Calculated properties

## LuAgOTe [P4/nmm]
r2SCAN results
avg. Bader charge (Ag): 0.17 e
avg. Bader charge (Lu): 2.11 e
avg. Bader charge (O): -1.43 e
avg. Bader charge (Te): -0.85 e

## InAu$_{4}$Ca$_{2}$Ge$_{3}$ [P$\bar{4}$m2]
r2SCAN results
avg. Bader charge (Ca): 1.47 e
avg. Bader charge (Au): -0.91 e
avg. Bader charge (In): 0.54 e
avg. Bader charge (Ge): 0.05 e

## SnIn$_{3}$Pt$_{4}$La$_{2}$ [P$\bar{4}$m2]
r2SCAN results
avg. Bader charge (La): 1.68 e
avg. Bader charge (Pt): -1.33 e
avg. Bader charge (In): 0.51 e
avg. Bader charge (Sn): 0.41 e

## HgRbCl$_{3}$ [C2/m]
r²SCAN+rVV10 results
avg. Bader charge (Rb): 0.87 e
avg. Bader charge (Hg): 0.89 e
avg. Bader charge (Cl): -0.59 e

## LiF
r2SCAN results
avg. Bader charge (Li): 0.91 e
avg. Bader charge (F): -0.91 e

## W$_{4}$MgSr$_{6}$O$_{18}$ [P1]
r²SCAN+U results
avg. Bader charge (Sr): 1.64 e
avg. Bader charge (Mg): 1.76 e
avg. Bader charge (W): 2.90 e
avg. Bader charge (O): -1.29 e

## ZnIrRuV [F$\bar{4}$3m]
r2SCAN results
avg. Bader charge (V): 1.31 e
avg. Bader charge (Ru): -0.51 e
avg. Bader charge (Ir): -1.21 e
avg. Bader charge (Zn): 0.41 e

## Al$_{12}$Zn$_{3}$Cu [P4/mmm]
r2SCAN results
avg. Bader charge (Cu): -0.93 e
avg. Bader charge (Zn): -0.63 e
avg. Bader charge (Al): 0.23 e

## AgZrSc [Cmcm]
r2SCAN results
avg. Bader charge (Sc): 1.40 e
avg. Bader charge (Zr): -0.08 e
avg. Bader charge (Ag): -1.32 e

## FeCa$_{2}$TeO$_{6}$ [P$\bar{1}$]
r²SCAN+U results
avg. Bader charge (Ca): 1.62 e
avg. Bader charge (Fe): 1.51 e
avg. Bader charge (Te): 3.41 e
avg. Bader charge (O): -1.36 e

## GaPtSr [P6$_{3}$/mmc]
r2SCAN results
avg. Bader charge (Sr): 1.41 e
avg. Bader charge (Pt): -1.54 e
avg. Bader charge (Ga): 0.13 e

## Ni7IrZn4 [P-1]
r2SCAN results
avg. Bader charge (Ni): -0.07 e
avg. Bader charge (Ir): -0.63 e
avg. Bader charge (Zn): 0.29 e

## Pt5AgP2 [Immm]
r2SCAN results
avg. Bader charge (Pt): -0.21 e
avg. Bader charge (Ag): 0.32 e
avg. Bader charge (P): 0.37 e

## Hf3Ti2Ga3 [P63/mcm]
r2SCAN results
avg. Bader charge (Hf): 1.08 e
avg. Bader charge (Ti): 1.09 e
avg. Bader charge (Ga): -1.80 e

## In$_{4}$CoMg [I4/mcm]
r2SCAN results
avg. Bader charge (Mg): 1.54 e
avg. Bader charge (Co): -0.75 e
avg. Bader charge (In): -0.20 e

## SrAl$_{2}$Se$_{4}$O$_{12}$ [P$\bar{1}$]
r2SCAN results
avg. Bader charge (Sr): 1.72 e
avg. Bader charge (Al): 2.60 e
avg. Bader charge (Se): 2.10 e
avg. Bader charge (O): -1.28 e

## Mg$_{4}$NaAs$_{3}$ [R$\bar{3}$m]
r2SCAN results
avg. Bader charge (Na): 0.85 e
avg. Bader charge (Mg): 1.58 e
avg. Bader charge (As): -2.39 e

## Sn$_{5}$NiY$_{3}$ [P$\bar{6}$2m]
r2SCAN results
avg. Bader charge (Y): 1.57 e
avg. Bader charge (Ni): -0.72 e
avg. Bader charge (Sn): -0.80 e

## Sn$_{2}$PdMgBa [I$\bar{4}$m2]
r2SCAN results
avg. Bader charge (Ba): 1.25 e
avg. Bader charge (Mg): 1.49 e
avg. Bader charge (Pd): -0.84 e
avg. Bader charge (Sn): -0.95 e

## GaLa$_{3}$I$_{3}$ [I4$_{1}$32]
r²SCAN+rVV10 results
avg. Bader charge (La): 1.45 e
avg. Bader charge (Ga): -2.02 e
avg. Bader charge (I): -0.77 e

## ZrTaNb14 [Cmmm]
r2SCAN results
avg. Bader charge (Zr): 0.86 e
avg. Bader charge (Ta): -0.29 e
avg. Bader charge (Nb): -0.04 e

## Ag$_{3}$IrMg$_{6}$ [P2$_{1}$/m]
r2SCAN results
avg. Bader charge (Mg): 1.51 e
avg. Bader charge (Ir): -3.67 e
avg. Bader charge (Ag): -1.80 e

## Al$_{9}$Ca$_{5}$ [R$\bar{3}$m]
r2SCAN results
avg. Bader charge (Ca): 1.28 e
avg. Bader charge (Al): -0.71 e

## Bi2CoRuO8 [Cmmm]
r²SCAN+U results
avg. Bader charge (Bi): 2.49 e
avg. Bader charge (Co): 1.50 e
avg. Bader charge (Ru): 2.04 e
avg. Bader charge (O): -1.07 e

## Ni$_{5}$Ti$_{3}$ [Ibam]
r2SCAN results
avg. Bader charge (Ti): 1.36 e
avg. Bader charge (Ni): -0.82 e

## C$_{26}$H$_{34}$Cl$_{4}$NOPPd [P1]
r²SCAN+rVV10 results
avg. Bader charge (Cl): -0.41 e

## AuPd$_{2}$O$_{4}$ [I4$_{1}$/a]
r2SCAN results
avg. Bader charge (Pd): 1.07 e
avg. Bader charge (Au): 1.27 e
avg. Bader charge (O): -0.85 e

## AgAl2OCl5 [Pbca]
r2SCAN results
avg. Bader charge (Ag): 0.64 e
avg. Bader charge (Al): 2.50 e
avg. Bader charge (O): -1.73 e
avg. Bader charge (Cl): -0.78 e

## CoYCsSe$_{3}$ [Cmcm]
r²SCAN+rVV10 results
avg. Bader charge (Cs): 0.81 e
avg. Bader charge (Y): 1.95 e
avg. Bader charge (Co): 0.71 e
avg. Bader charge (Se): -1.15 e

## AlIr$_{5}$ [Cmmm]
r2SCAN results
avg. Bader charge (Ir): -0.45 e
avg. Bader charge (Al): 2.27 e

## ScW2 [Fd-3m]
r2SCAN results
avg. Bader charge (Sc): 1.56 e
avg. Bader charge (W): -0.78 e

## Bi$_{2}$Na$_{2}$RbCs$_{3}$ [P3m1]
r²SCAN+rVV10 results
avg. Bader charge (Cs): 0.61 e
avg. Bader charge (Rb): 0.68 e
avg. Bader charge (Na): 0.74 e
avg. Bader charge (Bi): -1.99 e